With DFT-LDA, we obtain for hexagonal ruthenium silicide RuSi [P-6m2] a ΔHf of -0.5 eV/atom. As measured, RuSi (phase not stated) has a formation enthalpy of -15.9 kcal/mol (298 K).
Calculations on rhombohedral barium aluminum titanium oxide BaAl2TiO6 [R32] with DFT (PBEsol) yield a ΔHf of -2.8 eV/atom.
Calculations on KNbCl6 [I-4m2] with PET-MAD-S 1.6 (machine-learned potential) (remark: doubtful: it includes the strain energy of another functional's geometry) yield a ΔHf of -1.7 eV/atom.
With DFT (PBEsol), we obtain for tetragonal indium gallium phosphide InGa2P3 [I-4m2] a ΔHf of -0.3 eV/atom.